DFT results

At the PBEsol ΔSCF on r²SCAN+rVV10 geometries level, an N atom (in C4H12N2Sn; bonded to 2 C and Sn) of the adsorbed product of the step O-H* + O-Sn(NMe2)3* → (O)2Sn(NMe2)2* + HNMe2 (earlier: Sn(NMe2)4 binds at O-H and loses NMe2 as HNMe2) on amorphous SiO2 with 4.1 OH per nm² (coverage 0.69 per nm²) (remark: not checked against measurements; one small patch, and a learned potential made the glass; the surface is metastable, as it has a lower form; the product may have lower forms) shows a N 1s BE shift vs. N bonded to 2 C and Sn in Sn(NMe2)4(g) of 0.90 eV.